r2SCAN on r2SCAN+rVV10 geometries gives a surface Cu atom (bonded to H and 9 Cu, and to C of the adsorbate; 0.4 Å above the adsorbate-free surface's top heavy atom) beside the adsorbed product of the step C5H5* → C5H4* + H* (earlier: Cp is adsorbed alone) on bare Cu(111) (coverage 1.14 per nm²) (remark: the product may have lower forms) a ground-state QTAIM charge of Cu of 0.26 e and a Bader atomic charge q(Cu) in the core-hole final state, hole charge counted of 0.75 e.